Computed values

Within r²SCAN+rVV10, CrMo2Se4S2 (space group Pc, monoclinic) (600 K) is found to have a median v_g of heat-carrying phonons along the κ_max direction of 2.7 km s⁻¹ and a median τ_ph (heat carriers, highest-κ direction) of 14 ps.
Sc2ZrN3 (space group Immm) was studied in r2SCAN meta-GGA, where its electron-phonon resistivity at 300 K equals 11.0 micro-ohm cm.
CuCrP2Se6 (space group C2, monoclinic) was studied in r²SCAN+rVV10 (remark: At 298 K the displacement of Cu is too large for harmonic theory to hold), where its max. phonon frequency equals 492 cm-1, its DOS-weighted average phonon frequency ω_av equals 184 cm-1, its θ_D (from mean phonon frequency) equals 353 K, its widest gap in the phonon density of states equals 127 cm-1, its zero-point energy (ZPE) equals 34.3 meV/atom and its specific heat capacity at constant volume c_V (T = 298 K) equals 0.350 J g⁻¹ K⁻¹.
Within r²SCAN+rVV10, Cs2NaLi2I5 (space group C2/m, monoclinic) (remark: without LO-TO splitting) is found to have a maximum zone-center phonon frequency (no LO-TO splitting) of 301 cm-1.
PbF2 (space group Fm-3m, cubic) was studied in r2SCAN meta-GGA, where its average frequency weighted by the Pb partial VDOS equals 77 cm-1 and its average frequency weighted by the F partial VDOS equals 187 cm-1.
Within r2SCAN meta-GGA, LaWN3 (space group R3c, rhombohedral) is found to have a binding energy per atom relative to free atoms (SOC included) of 6.37 eV atom⁻¹.
RbZn(HSeO3)2Br (space group P2/c) (at 300 K) was studied in r2SCAN meta-GGA, where its median mean free path of heat carriers equals 12 nm, its median speed of heat-carrying phonons equals 1.7 km s⁻¹ and its thermal-conductivity-weighted median phonon lifetime equals 6.6 ps.
Within HSE06 hybrid DFT, Sr2TmTaO6 (space group P21/c) is found to have an electronic dielectric constant of 3.84, an optical index n of 1.96, an optical birefringence of 0.008, a sub-bandgap reflectance of 0.105 and an electronic polarizability of 16.0 Å³ per formula unit.
Within r2SCAN meta-GGA, alpha-LaB3O6 is found to have a band center of the strongest IR absorption of 1399 cm-1, an intensity of the strongest IR band of 2518 km/mol, a summed IR intensity ΣI_IR of 10378 km/mol and a wavenumber of the highest-lying longitudinal polar phonon of 1551 cm-1.
Ag3SbS4 (space group Pmn21, orthorhombic) was studied in r2SCAN meta-GGA, where its largest longitudinal component of the piezoelectric stress tensor in any direction equals 0.49 C m⁻², its longitudinal d_max equals 13.5 pC/N, its largest shear component of the piezoelectric strain tensor equals 23.1 pC/N, its absolute value of the hydrostatic piezoelectric charge coefficient equals 0.9 pC/N, its maximum longitudinal piezoelectric voltage coefficient g_33* equals 130 mV m/N and its square of the maximum thickness-mode electromechanical coupling factor equals 3.0 %.
Within r2SCAN meta-GGA, B2 IrAl is found to have a mean Ir on-site force constant of 242 N/m and a mean Al on-site force constant of 172 N/m.
Gd3CuSnS7 (space group P63, hexagonal) was studied in r2SCAN meta-GGA (remark: without LO-TO splitting), where its maximum zone-center phonon frequency (no LO-TO splitting) equals 384 cm-1.
Within r²SCAN + SOC, HfCoP (space group Pnma, orthorhombic) (remark: The undoped crystal's own electrons and holes change the coefficient by 10 μV/K or more up to 10²¹ per cm³ at 300 K, up to 10²¹ at 600 K and up to 10²¹ at 900 K, and the second set's often at heavier doping and lower temperature too. Those values, of which some even have their sign reversed, hang on the overlap, and on giving electrons and holes the same relaxation time. r2SCAN can close a real gap. HSE06 gives these bands no gap) is found to have an intrinsic electron or hole concentration at 300 K of 1.3e+20 per cm³, an intrinsic electron or hole concentration at 600 K of 3.1e+20 per cm³ and an intrinsic electron or hole concentration at 900 K of 6e+20 per cm³.
YAlO3 (space group Pmc21, orthorhombic) was studied in r2SCAN meta-GGA, where its elastic constant C44 equals 87.6 GPa, its elastic constant C55 equals 137 GPa and its elastic constant C66 equals 120 GPa.
Within r2SCAN meta-GGA, PdAs2 (space group C2/c, monoclinic) (remark: without LO-TO splitting) is found to have a maximum zone-center phonon frequency (no LO-TO splitting) of 266 cm-1.
Within r2SCAN meta-GGA, zircon-type HoAsO4 is found to have a vibrational free energy at 50 K of 73 meV/atom, a vibrational free energy at 100 K of 71 meV/atom, a vibrational free energy at 200 K of 62 meV/atom, a vibrational free energy at 298 K of 45 meV/atom, a vibrational free energy at 600 K of -41 meV/atom and a vibrational free energy at 1000 K of -209 meV/atom.
Within r²SCAN+U, YCo3O6 (space group C2/m) is found to have a pressure derivative of the highest mode frequency of 5.7 cm-1/GPa, a −∂ln ν/∂ln V for the topmost phonon mode of 1.44, a minimum mode Grüneisen parameter for frequencies at or above 50 cm-1 of 0.17 and a bulk modulus of 169 GPa.
Within r²SCAN + SOC, p-type carriers in Mg2CdZnSe4 (space group I-42m, tetragonal) is found to have a Seebeck coefficient (1e+18 cm⁻³ doping, 600 K) of 659 μV/K, a Seebeck coefficient (1e+19 cm⁻³ doping, 600 K) of 461 μV/K, a Seebeck coefficient (1e+20 cm⁻³ doping, 600 K) of 269 μV/K and a Seebeck coefficient (1e+21 cm⁻³ doping, 600 K) of 115 μV/K.
Within r2SCAN meta-GGA, Hf8C5N3 (space group R-3m) is found to have a per cent change in a-axis length for a unit-cell volume change of 1 per cent of 0.33 and a percentage change in lattice constant c for a volume change of 1% of 0.33.
Within r²SCAN and r²SCAN+rVV10, 4H-PbI2 is found to have a n_o of 2.466 and a refractive index n_c (E ∥ c) of 2.156. Experimentally, PbI2 (P-3m1) has a refractive index of 2.8 (at 589 nm, in the basal plane) and a refractive index of 2.13 (at 589 nm, along c).
Within r2SCAN meta-GGA, SbB3O6 (space group C2, monoclinic) is found to have an average frequency weighted by the Sb partial VDOS of 156 cm-1, an average frequency weighted by the B partial VDOS of 886 cm-1 and an average frequency weighted by the O partial VDOS of 551 cm-1.
BiMg2InO6 (space group R3) was studied in r2SCAN meta-GGA, where its temperature coefficient of the valence band edge at 300 K (fixed lattice) equals 0.39 meV/K, its fixed-lattice zero-point renormalisation of the valence band edge equals 251 meV and its VBM renormalization at 300 K without thermal expansion equals 315 meV.
ZrV2O6 (space group Cm) was studied in r²SCAN+U and HSE06, where its total (electronic + ionic) dielectric constant equals 30.8.
Within r²SCAN+rVV10, Ge3AsP2 (space group C2/m, monoclinic) is found to have a mean Ge on-site force constant of 204 N/m, a mean As on-site force constant of 152 N/m and a mean P on-site force constant of 167 N/m.